With DFT (PBEsol), we obtain for monoclinic InHf₅N₆ in C2/m an atomic volume of 12 A^3/atom.
With DFT (PBE), we obtain for rhombohedral GaLiS₂ in R3̄m (remark: without LO-TO splitting) a top zone-centre optical mode of 364 cm-1.
With r2SCAN+rVV10, we obtain for rhombohedral Au₃AgO₂ in R3̄m an elastic Debye temperature θD of 98.65 K.
Calculations on orthorhombic GeO in Cmc2₁ (pressurized to 4 GPa) with GLLB-SC yield a calculated minimum direct energy gap of 3.179 eV.